We ran r2SCAN on the (110) facet of OsPt3Si2 in No. 115 and found that its workfunction is 5.0 eV. When the (11-20) surface of CaZrSb2 in P-3m1 is calculated with r2SCAN, the workfunction is 4.2 eV. When the (310) facet of Hf2Si2Zr in No. 127 is calculated with r2SCAN, the workfunction is 3.9 eV. We ran r2SCAN on the (331) facet of Heusler MnPd2Sb and found that its workfunction is 4.6 eV. We ran r2SCAN on the (0001) facet of HgN3Zr4 in No. 194 and found that its workfunction is 4.0 eV. When the (0001) surface of Ni2Pt2H in R-3m is calculated with r2SCAN, the workfunction is 5.3 eV. We ran r2SCAN on the (211) surface of ScHfPt2 in Fm-3m and found that its workfunction is 3.6 eV. We ran r²SCAN+rVV10 on the (0001) facet of Ge3Y5 in No. 193 and found that its workfunction is 2.4 eV. We ran r2SCAN on the (10-14) surface of Pd2GaSn3 in R-3m and found that its workfunction is 4.3 eV. When the (10-10) facet of AlCu2O2 in No. 164 is calculated with r2SCAN, the workfunction is 5.5 eV. We ran r2SCAN on the (110) facet of D03 Ta3W and found that its workfunction is 4.8 eV. We ran r2SCAN on the (001) surface of tetragonal WSi2 in I4/mmm and found that its workfunction is 4.6 eV. Experiment gives WSi2 (I4/mmm) a work function of 4.62 eV. When the (111) facet of Rh3Sn in No. 221 is calculated with r2SCAN, the workfunction is 4.7 eV. When the (110) surface of MnNi2 in Immm is calculated with r2SCAN, the workfunction is 4.7 eV. When the (100) facet of Heusler AlRu2Ta in No. 225 is calculated with r2SCAN, the workfunction is 3.5 eV. We ran r2SCAN on the (10-10) facet of CaMoN4Ti2 in No. 194 and found that its workfunction is 3.0 eV. When the (01-12) surface of Zr30In5CBi18 in R-3m is calculated with r2SCAN, the workfunction is 3.9 eV. We ran r2SCAN on the (100) facet of Al2HfTi in No. 139 and found that its workfunction is 4.0 eV. When the (100) facet of CoTe3 in No. 58 (spin polarization neglected) is calculated with r²SCAN+rVV10, the workfunction is 4.7 eV. We ran r2SCAN on the (10-11) facet of C2InZr4 in No. 194 and found that its workfunction is 3.6 eV. When the (101) surface of Sr3Pt2Cu in Pnma is calculated with r2SCAN, the workfunction is 2.6 eV. When the (110) facet of NbRe2Ta in No. 225 is calculated with r2SCAN, the workfunction is 4.7 eV. When the (10-1) facet of GaSnY2 in No. 11 is calculated with r2SCAN, the workfunction is 2.7 eV. We ran r²SCAN+rVV10 on the (10-2) facet of NaNbTe2 in No. 11 and found that its workfunction is 3.4 eV.